DFT results

Al at the (10-13)[1-210] symmetric tilt grain boundary in hcp Ru (solute coverage 1.5 atoms/nm²) was studied in RPBE (remark: the same calculation in r2SCAN missed its lab check), where its segregation energy from its most stable site in bulk Ru (negative if bound) (most stable site) equals -0.49 eV.